Relaxed structures from a DFT study of Ge on Al's site at the threading edge (a-type) dislocation in AlN (P63mc)

They can include metastable forms and reference structures, such as a clean host or a free molecule. Learned potentials proposed many of the starting structures, and made any amorphous part.

The defect in the dipole's cell (Al339GeN340, charge -2, net moment 1 μB), relaxed in r2SCAN:
680
Lattice="26.4386 0 -0.0002 1.6211 26.9622 -0.0001 0 0 9.9566" pbc="T T T"
Al 19.998 21.757 0.017
N 8.995 9.065 1.827
N 22.235 16.201 1.828
N 23.617 18.901 1.813
N 18.063 19.411 1.85
N 22.162 0.135 1.898
N 18.891 0.189 1.901
N 25.467 0.246 1.896
N 2.353 0.424 1.896
N 15.552 0.398 1.901
N 5.669 0.603 1.899
N 12.234 0.596 1.901
N 8.952 0.684 1.902
N 20.55 2.817 1.897
N 23.78 2.82 1.897
N 0.615 2.927 1.898
N 17.304 2.91 1.901
N 3.931 3.101 1.9
N 13.994 3.101 1.903
N 7.289 3.313 1.903
N 10.639 3.32 1.906
N 18.997 5.525 1.897
N 22.172 5.477 1.895
N 25.356 5.512 1.897
N 2.143 5.636 1.901
N 15.792 5.654 1.904
N 5.437 5.853 1.909
N 12.503 5.881 1.913
N 8.973 6.258 1.937
N 20.659 8.194 1.887
N 23.72 8.178 1.888
N 17.621 8.302 1.888
N 26.775 8.261 1.889
N 3.341 8.445 1.886
N 14.639 8.491 1.886
N 6.224 8.734 1.863
N 11.771 8.772 1.862
N 22.203 10.883 1.877
N 25.189 10.922 1.881
N 19.225 10.975 1.878
N 1.699 11.097 1.884
N 16.293 11.174 1.881
N 4.603 11.352 1.879
N 13.39 11.399 1.875
N 7.496 11.613 1.865
N 10.491 11.628 1.863
N 20.739 13.624 1.864
N 23.697 13.578 1.866
N 26.613 13.75 1.878
N 17.84 13.868 1.876
N 3.076 14.002 1.883
N 14.919 14.066 1.875
N 6 14.224 1.878
N 8.994 14.307 1.875
N 11.989 14.25 1.874
N 25.13 16.373 1.865
N 19.389 16.564 1.868
N 1.557 16.659 1.882
N 16.449 16.745 1.868
N 4.492 16.866 1.881
N 13.497 16.905 1.876
N 7.483 16.976 1.881
N 10.499 16.988 1.879
N 21.085 19.242 1.899
N 26.39 19.288 1.872
N 2.896 19.502 1.878
N 5.92 19.626 1.883
N 15.069 19.559 1.875
N 8.977 19.678 1.884
N 12.035 19.655 1.882
N 24.129 21.766 1.882
N 19.91 22.002 1.875
N 27.428 22.033 1.887
N 4.197 22.212 1.889
N 16.79 22.165 1.879
N 7.371 22.316 1.89
N 10.522 22.343 1.889
N 13.66 22.29 1.887
N 22.136 24.387 1.9
N 25.519 24.509 1.893
N 2.418 24.718 1.892
N 18.703 24.677 1.895
N 5.701 24.887 1.894
N 15.404 24.861 1.894
N 8.942 24.982 1.895
N 12.163 24.975 1.895
Al 22.673 20.478 2.434
Al 18.368 21.201 2.44
Al 22.157 1.939 2.475
Al 18.913 1.988 2.477
Al 25.431 2.039 2.476
Al 2.303 2.211 2.478
Al 15.615 2.179 2.48
Al 5.64 2.4 2.479
Al 12.288 2.39 2.481
Al 8.966 2.492 2.48
Al 20.572 4.611 2.48
Al 23.766 4.615 2.48
Al 0.552 4.716 2.482
Al 17.37 4.704 2.482
Al 3.828 4.884 2.485
Al 14.11 4.886 2.486
Al 7.186 5.096 2.506
Al 10.753 5.106 2.506
Al 19.104 7.321 2.484
Al 22.182 7.271 2.483
Al 25.271 7.306 2.485
Al 1.906 7.424 2.489
Al 16.058 7.447 2.487
Al 4.913 7.616 2.491
Al 13.076 7.644 2.49
Al 7.751 7.921 2.494
Al 10.262 7.951 2.5
Al 20.686 9.988 2.481
Al 23.703 9.968 2.483
Al 17.7 10.103 2.482
Al 26.711 10.052 2.486
Al 3.234 10.24 2.486
Al 14.765 10.297 2.481
Al 6.138 10.509 2.481
Al 11.867 10.547 2.48
Al 9 10.763 2.479
Al 22.197 12.666 2.475
Al 25.19 12.701 2.483
Al 19.226 12.77 2.476
Al 1.697 12.888 2.483
Al 16.321 12.987 2.476
Al 4.605 13.141 2.483
Al 13.405 13.192 2.478
Al 7.519 13.364 2.484
Al 10.484 13.38 2.483
Al 23.683 15.329 2.479
Al 20.714 15.405 2.464
Al 26.649 15.52 2.489
Al 17.864 15.694 2.467
Al 3.088 15.796 2.482
Al 14.938 15.869 2.473
Al 6.018 16 2.484
Al 11.987 16.029 2.48
Al 8.999 16.079 2.483
Al 22.189 17.916 2.458
Ge 25.076 18.139 2.468
Al 1.506 18.448 2.486
Al 19.509 18.428 2.451
Al 16.545 18.554 2.46
Al 4.445 18.654 2.48
Al 13.542 18.696 2.474
Al 7.465 18.758 2.481
Al 10.508 18.771 2.479
Al 25.867 21.081 2.462
Al 2.647 21.279 2.472
Al 15.215 21.348 2.467
Al 5.814 21.41 2.475
Al 12.09 21.442 2.475
Al 8.959 21.464 2.476
Al 20.316 23.645 2.456
Al 23.848 23.569 2.452
Al 27.236 23.819 2.463
Al 17.021 23.928 2.462
Al 4.097 23.996 2.471
Al 7.344 24.104 2.474
Al 10.556 24.131 2.475
Al 13.768 24.074 2.471
Al 22.13 26.212 2.466
Al 25.449 26.309 2.468
Al 18.798 26.431 2.474
Al 2.346 26.503 2.472
Al 15.483 26.641 2.475
Al 5.665 26.677 2.474
Al 8.948 26.778 2.475
Al 12.203 26.768 2.476
N 7.716 7.84 4.348
N 10.289 7.855 4.35
N 9.001 10.732 4.336
N 23.71 15.319 4.347
N 20.705 15.362 4.342
N 22.188 17.906 4.312
N 25.09 18.109 4.324
N 19.444 18.323 4.34
N 22.875 20.556 4.308
N 18.258 21.175 4.34
N 18.91 2.021 4.389
N 22.163 1.968 4.387
N 25.438 2.071 4.385
N 2.308 2.244 4.387
N 15.611 2.212 4.392
N 5.644 2.43 4.393
N 12.279 2.424 4.396
N 8.964 2.519 4.395
N 20.575 4.628 4.385
N 23.77 4.633 4.384
N 0.553 4.737 4.385
N 17.372 4.722 4.388
N 3.825 4.909 4.39
N 14.112 4.908 4.393
N 7.202 5.133 4.397
N 10.732 5.141 4.401
N 19.11 7.317 4.377
N 22.185 7.272 4.377
N 25.27 7.307 4.377
N 1.894 7.42 4.376
N 16.072 7.436 4.376
N 4.882 7.594 4.369
N 13.106 7.617 4.37
N 20.686 9.973 4.369
N 23.708 9.958 4.371
N 26.719 10.041 4.373
N 17.694 10.081 4.37
N 3.241 10.222 4.373
N 14.758 10.27 4.371
N 6.142 10.483 4.362
N 11.861 10.514 4.36
N 22.201 12.646 4.36
N 19.212 12.737 4.361
N 25.204 12.687 4.367
N 1.713 12.869 4.371
N 16.302 12.952 4.367
N 4.62 13.119 4.37
N 13.387 13.163 4.366
N 7.527 13.343 4.359
N 10.474 13.357 4.358
N 26.643 15.511 4.366
N 17.837 15.641 4.358
N 3.095 15.775 4.371
N 14.914 15.838 4.364
N 6.024 15.982 4.369
N 11.971 16.009 4.365
N 8.995 16.064 4.366
N 1.48 18.435 4.369
N 16.507 18.519 4.356
N 4.441 18.639 4.372
N 13.521 18.68 4.368
N 7.46 18.75 4.373
N 10.497 18.763 4.372
N 25.923 21.052 4.373
N 2.651 21.277 4.381
N 15.185 21.347 4.371
N 5.811 21.413 4.38
N 12.076 21.445 4.377
N 8.952 21.469 4.379
N 23.875 23.614 4.378
N 20.359 23.708 4.38
N 27.245 23.847 4.378
N 4.099 24.017 4.382
N 17.005 23.967 4.381
N 7.342 24.122 4.383
N 10.55 24.148 4.383
N 13.757 24.095 4.383
N 22.135 26.256 4.391
N 25.46 26.35 4.384
N 2.354 26.539 4.384
N 18.799 26.468 4.39
N 5.669 26.706 4.387
N 15.472 26.679 4.389
N 8.947 26.802 4.388
N 12.196 26.794 4.389
Al 5.428 5.86 4.946
Al 12.525 5.883 4.946
Al 8.992 6.31 4.867
Al 8.998 9.006 4.949
Al 19.371 16.551 4.947
Al 23.53 18.948 4.939
Al 20.988 19.284 4.942
Al 24.123 21.782 4.928
Al 22.15 0.147 4.959
Al 18.881 0.196 4.962
Al 25.46 0.269 4.96
Al 15.565 0.4 4.967
Al 2.352 0.451 4.963
Al 5.672 0.624 4.964
Al 12.244 0.608 4.965
Al 8.959 0.698 4.964
Al 20.545 2.825 4.964
Al 23.776 2.834 4.963
Al 0.611 2.948 4.964
Al 17.304 2.921 4.965
Al 3.929 3.125 4.963
Al 14.002 3.114 4.965
Al 7.293 3.337 4.957
Al 10.644 3.338 4.959
Al 19.001 5.529 4.965
Al 22.17 5.482 4.966
Al 25.35 5.521 4.965
Al 2.132 5.646 4.962
Al 15.805 5.658 4.962
Al 20.658 8.191 4.969
Al 23.717 8.176 4.97
Al 17.625 8.294 4.969
Al 26.771 8.256 4.971
Al 3.336 8.431 4.972
Al 14.649 8.474 4.97
Al 6.229 8.701 4.962
Al 11.77 8.735 4.962
Al 22.197 10.877 4.97
Al 25.19 10.914 4.974
Al 19.216 10.966 4.968
Al 1.708 11.081 4.973
Al 16.287 11.159 4.966
Al 4.617 11.331 4.971
Al 13.383 11.379 4.968
Al 7.512 11.585 4.968
Al 10.486 11.601 4.968
Al 20.723 13.62 4.965
Al 23.687 13.57 4.972
Al 26.624 13.73 4.975
Al 17.827 13.855 4.96
Al 3.094 13.982 4.972
Al 14.911 14.052 4.965
Al 6.018 14.205 4.972
Al 11.983 14.235 4.968
Al 9 14.294 4.969
Al 22.203 16.224 4.963
Al 25.108 16.34 4.981
Al 1.562 16.641 4.976
Al 16.449 16.736 4.959
Al 4.501 16.851 4.973
Al 13.498 16.895 4.966
Al 7.49 16.967 4.972
Al 10.503 16.98 4.97
Al 26.367 19.304 4.98
Al 18.076 19.402 4.951
Al 2.886 19.492 4.974
Al 5.916 19.623 4.972
Al 15.084 19.553 4.963
Al 8.98 19.677 4.971
Al 12.044 19.652 4.969
Al 19.922 21.899 4.983
Al 27.42 22.058 4.96
Al 4.192 22.225 4.967
Al 16.816 22.163 4.963
Al 7.372 22.325 4.968
Al 10.531 22.348 4.968
Al 13.678 22.291 4.966
Al 22.1 24.394 4.957
Al 25.496 24.534 4.954
Al 18.737 24.643 4.976
Al 2.408 24.744 4.962
Al 5.7 24.907 4.965
Al 15.426 24.868 4.965
Al 8.949 24.996 4.966
Al 12.176 24.984 4.965
N 6.225 8.733 6.841
N 11.772 8.772 6.84
N 8.996 9.065 6.805
N 7.497 11.613 6.843
N 10.492 11.628 6.841
N 20.738 13.626 6.843
N 23.694 13.577 6.847
N 22.233 16.206 6.817
N 25.125 16.364 6.843
N 19.384 16.559 6.837
N 16.447 16.745 6.847
N 23.636 18.922 6.774
N 21.06 19.234 6.837
N 18.059 19.406 6.831
N 24.145 21.783 6.834
N 19.884 22.01 6.796
N 16.789 22.164 6.85
N 22.161 0.135 6.876
N 18.89 0.188 6.879
N 25.468 0.247 6.874
N 2.354 0.425 6.874
N 15.553 0.397 6.88
N 5.669 0.603 6.877
N 12.235 0.595 6.879
N 8.952 0.684 6.88
N 20.549 2.817 6.876
N 23.78 2.82 6.876
N 0.615 2.928 6.876
N 17.304 2.91 6.88
N 3.931 3.101 6.878
N 13.995 3.101 6.882
N 7.289 3.313 6.882
N 10.639 3.32 6.884
N 18.997 5.525 6.876
N 22.172 5.477 6.873
N 25.356 5.512 6.875
N 2.143 5.636 6.88
N 15.792 5.654 6.882
N 5.437 5.853 6.887
N 12.503 5.881 6.891
N 8.973 6.258 6.915
N 20.659 8.194 6.865
N 23.72 8.178 6.866
N 17.621 8.302 6.866
N 26.775 8.261 6.867
N 3.342 8.445 6.864
N 14.639 8.491 6.864
N 22.202 10.884 6.856
N 25.189 10.922 6.859
N 19.225 10.975 6.856
N 1.7 11.096 6.862
N 16.293 11.174 6.859
N 4.604 11.352 6.858
N 13.389 11.399 6.854
N 26.618 13.745 6.857
N 17.838 13.868 6.852
N 3.079 14.001 6.862
N 14.918 14.066 6.854
N 6.002 14.223 6.856
N 8.994 14.307 6.853
N 11.989 14.25 6.852
N 1.56 16.656 6.862
N 4.493 16.864 6.86
N 13.496 16.905 6.854
N 7.484 16.975 6.859
N 10.499 16.988 6.857
N 26.396 19.297 6.851
N 2.901 19.499 6.858
N 5.921 19.625 6.861
N 15.069 19.558 6.852
N 8.977 19.678 6.862
N 12.035 19.655 6.86
N 27.43 22.041 6.86
N 4.197 22.212 6.866
N 7.371 22.316 6.868
N 10.522 22.343 6.867
N 13.66 22.29 6.863
N 22.138 24.382 6.881
N 25.52 24.514 6.871
N 2.418 24.72 6.869
N 18.702 24.675 6.88
N 5.7 24.887 6.872
N 15.404 24.861 6.871
N 8.942 24.982 6.873
N 12.163 24.975 6.873
Al 20.713 15.411 7.447
Al 17.863 15.691 7.447
Al 22.212 17.945 7.423
Al 19.502 18.417 7.448
Al 16.541 18.552 7.448
Al 22.784 20.475 7.437
Al 25.88 21.055 7.435
Al 18.363 21.195 7.436
Al 2.644 21.278 7.445
Al 15.215 21.348 7.448
Al 23.859 23.567 7.435
Al 27.237 23.819 7.441
Al 17.018 23.925 7.444
Al 4.096 23.996 7.448
Al 13.768 24.073 7.45
Al 22.13 26.209 7.448
Al 25.45 26.312 7.446
Al 2.346 26.505 7.45
Al 22.156 1.939 7.453
Al 18.912 1.987 7.456
Al 25.431 2.04 7.454
Al 2.304 2.212 7.456
Al 15.615 2.178 7.459
Al 5.641 2.4 7.457
Al 12.288 2.39 7.459
Al 8.967 2.492 7.458
Al 20.572 4.611 7.458
Al 23.766 4.616 7.458
Al 0.553 4.717 7.46
Al 17.37 4.704 7.46
Al 3.828 4.884 7.463
Al 14.11 4.885 7.465
Al 7.186 5.096 7.484
Al 10.754 5.106 7.484
Al 19.104 7.321 7.462
Al 22.182 7.271 7.461
Al 25.271 7.306 7.463
Al 1.906 7.424 7.467
Al 16.058 7.447 7.465
Al 4.913 7.615 7.469
Al 13.076 7.644 7.468
Al 7.751 7.921 7.472
Al 10.262 7.951 7.478
Al 20.686 9.988 7.459
Al 23.702 9.969 7.461
Al 17.7 10.103 7.46
Al 26.711 10.053 7.464
Al 3.235 10.24 7.464
Al 14.765 10.296 7.459
Al 6.139 10.509 7.459
Al 11.867 10.546 7.458
Al 9.001 10.762 7.458
Al 22.196 12.668 7.455
Al 25.19 12.703 7.461
Al 19.226 12.771 7.454
Al 1.698 12.888 7.462
Al 16.32 12.986 7.454
Al 4.606 13.14 7.461
Al 13.405 13.191 7.457
Al 7.52 13.364 7.463
Al 10.484 13.38 7.461
Al 23.697 15.342 7.454
Al 26.632 15.527 7.459
Al 3.087 15.796 7.462
Al 14.937 15.869 7.453
Al 6.018 15.999 7.462
Al 11.986 16.028 7.459
Al 8.999 16.079 7.461
Al 25.081 18.137 7.453
Al 1.487 18.456 7.457
Al 4.444 18.652 7.459
Al 13.541 18.696 7.454
Al 7.465 18.758 7.459
Al 10.508 18.771 7.457
Al 5.813 21.409 7.452
Al 12.09 21.443 7.453
Al 8.959 21.464 7.454
Al 20.32 23.629 7.454
Al 7.343 24.104 7.452
Al 10.556 24.131 7.453
Al 18.798 26.43 7.46
Al 15.483 26.64 7.454
Al 5.665 26.677 7.452
Al 8.948 26.778 7.453
Al 12.203 26.768 7.454
N 4.883 7.594 9.347
N 13.106 7.616 9.348
N 7.716 7.84 9.326
N 10.289 7.855 9.328
N 20.685 9.972 9.348
N 23.707 9.958 9.349
N 17.694 10.079 9.349
N 14.758 10.269 9.349
N 6.142 10.483 9.341
N 11.861 10.514 9.339
N 9.001 10.732 9.314
N 22.2 12.645 9.34
N 19.212 12.736 9.34
N 25.202 12.688 9.345
N 16.3 12.948 9.345
N 4.62 13.118 9.349
N 13.387 13.163 9.344
N 7.527 13.343 9.338
N 10.474 13.357 9.336
N 23.703 15.325 9.331
N 20.701 15.361 9.323
N 26.647 15.504 9.346
N 17.829 15.628 9.338
N 14.912 15.838 9.343
N 6.025 15.982 9.347
N 11.97 16.009 9.344
N 8.995 16.064 9.345
N 22.154 17.941 9.284
N 25.097 18.099 9.323
N 19.412 18.285 9.32
N 1.492 18.435 9.349
N 16.497 18.52 9.338
N 13.517 18.68 9.347
N 23.045 20.552 9.266
N 18.21 21.189 9.317
N 18.91 2.018 9.368
N 22.162 1.967 9.366
N 25.439 2.072 9.364
N 2.308 2.246 9.365
N 15.612 2.209 9.37
N 5.645 2.431 9.371
N 12.278 2.424 9.374
N 8.964 2.519 9.373
N 20.575 4.627 9.363
N 23.769 4.633 9.362
N 0.553 4.738 9.364
N 17.372 4.721 9.366
N 3.825 4.909 9.368
N 14.112 4.907 9.372
N 7.202 5.133 9.376
N 10.732 5.142 9.379
N 19.11 7.317 9.355
N 22.185 7.272 9.355
N 25.27 7.307 9.355
N 1.894 7.42 9.354
N 16.072 7.435 9.354
N 26.718 10.041 9.351
N 3.242 10.221 9.351
N 1.714 12.867 9.351
N 3.097 15.775 9.351
N 4.447 18.638 9.352
N 7.462 18.75 9.351
N 10.497 18.763 9.35
N 25.974 21.066 9.357
N 2.667 21.281 9.358
N 5.815 21.414 9.358
N 12.071 21.446 9.355
N 15.167 21.351 9.351
N 8.952 21.469 9.357
N 23.894 23.614 9.363
N 20.362 23.684 9.365
N 27.254 23.853 9.36
N 4.103 24.02 9.361
N 16.997 23.971 9.36
N 7.343 24.123 9.362
N 10.549 24.148 9.361
N 13.753 24.097 9.361
N 22.136 26.251 9.37
N 25.463 26.353 9.363
N 2.356 26.542 9.362
N 18.8 26.46 9.372
N 5.67 26.707 9.365
N 15.47 26.681 9.367
N 8.947 26.803 9.366
N 12.195 26.796 9.367
Al 8.992 6.31 9.845
Al 22.15 0.145 9.936
Al 18.88 0.19 9.939
Al 25.462 0.271 9.939
Al 15.567 0.395 9.945
Al 2.353 0.453 9.942
Al 5.673 0.625 9.942
Al 12.244 0.609 9.943
Al 8.959 0.699 9.942
Al 20.545 2.823 9.942
Al 23.776 2.834 9.941
Al 0.612 2.949 9.942
Al 17.304 2.919 9.943
Al 3.93 3.126 9.941
Al 14.003 3.113 9.943
Al 7.293 3.337 9.936
Al 10.644 3.338 9.937
Al 19.001 5.528 9.943
Al 22.17 5.482 9.944
Al 25.35 5.521 9.943
Al 2.132 5.647 9.94
Al 15.805 5.657 9.94
Al 5.428 5.86 9.924
Al 12.525 5.883 9.924
Al 20.658 8.19 9.947
Al 23.717 8.176 9.948
Al 17.625 8.293 9.947
Al 26.77 8.256 9.949
Al 14.649 8.473 9.948
Al 6.229 8.701 9.941
Al 11.77 8.734 9.94
Al 8.998 9.006 9.927
Al 22.197 10.877 9.948
Al 19.216 10.965 9.946
Al 16.286 11.157 9.945
Al 4.617 11.331 9.949
Al 13.383 11.378 9.946
Al 7.512 11.585 9.947
Al 10.486 11.601 9.946
Al 20.724 13.62 9.942
Al 23.684 13.576 9.945
Al 26.624 13.729 9.948
Al 17.824 13.85 9.939
Al 3.093 13.982 9.949
Al 14.912 14.051 9.942
Al 11.983 14.235 9.947
Al 9 14.294 9.948
Al 22.193 16.25 9.921
Al 25.111 16.356 9.917
Al 19.362 16.544 9.927
Al 1.562 16.642 9.945
Al 16.45 16.738 9.934
Al 13.498 16.896 9.944
Al 7.49 16.967 9.95
Al 10.503 16.98 9.948
Al 23.542 18.931 9.882
Al 26.36 19.295 9.907
Al 18.083 19.413 9.915
Al 20.935 19.391 9.893
Al 2.891 19.495 9.946
Al 5.919 19.623 9.95
Al 15.08 19.557 9.94
Al 8.98 19.677 9.949
Al 12.042 19.653 9.947
Al 24.187 21.786 9.92
Al 27.445 22.064 9.937
Al 4.199 22.227 9.945
Al 16.801 22.168 9.941
Al 7.374 22.326 9.946
Al 10.529 22.349 9.946
Al 13.669 22.294 9.945
Al 22.094 24.379 9.929
Al 25.503 24.539 9.932
Al 18.748 24.617 9.945
Al 2.413 24.749 9.939
Al 5.702 24.908 9.943
Al 15.423 24.87 9.943
Al 8.948 24.997 9.944
Al 12.175 24.986 9.944
Al 3.336 8.431 9.95
Al 25.189 10.915 9.951
Al 1.708 11.08 9.951
Al 6.018 14.205 9.95
Al 4.502 16.851 9.95
